With DFT-PBEsol, we obtain for LuSbO4 [P21/c] a lowest zone-centre optic mode frequency (negative when imaginary) of 70.00 cm⁻¹, an average high-frequency dielectric constant of 4.482 and a n∞ (orientational average) of 2.117.

With PET-OMAD-S (machine-learned potential), we obtain for Cd3Sn2SeTe4 [I4mm] (fixed Pb3Sn2SeTe4 cell) (remark: doubtful: a control may not isolate what it is meant to, or may not be quite as described) a lowest zone-centre optic mode frequency (negative when imaginary) of -72.98 cm⁻¹.

Calculations on BeCdSn2Sb4 [I-42m] with DFT-PBEsol yield a shear modulus (VRH average) of 23.56 GPa, an E_VRH of 60.64 GPa, a single-crystal elastic constant C11 of 71.00 GPa, a single-crystal elastic constant C12 of 35.96 GPa, a single-crystal elastic constant C13 of 36.87 GPa and a single-crystal elastic constant C33 of 65.92 GPa.

Calculations on AuGaTe2 [I-42d] with DFT-PBEsol yield a bulk modulus of 55 GPa.